Calculated properties

formula; symmetry; theory; remark; top zone-centre optical mode [cm-1]
orthorhombic SrAg2TiS4; I222, No. 23; r2SCAN meta-GGA; without LO-TO splitting; 407
GeSbS; Pnna; r2SCAN+rVV10; without LO-TO splitting; 399
trigonal GaGeAsSe; P3m1, No. 156; r2SCAN+rVV10; without LO-TO splitting; 317
α-copper(II) orthovanadate; P-1, No. 2; r2SCAN meta-GGA; without LO-TO splitting; 901
tetragonal Ag2MgGeO4; I-4, No. 82; r2SCAN meta-GGA; without LO-TO splitting; 771
orthorhombic CsLu2Cu3Se5; Cmcm, No. 63; r2SCAN meta-GGA; "has imaginary modes; without LO-TO splitting"; 231
rhombohedral Sc3VO6; R-3, No. 148; r2SCAN+U; without LO-TO splitting; 697
ZrSnTe4; Cmc21; r2SCAN+rVV10; without LO-TO splitting; 224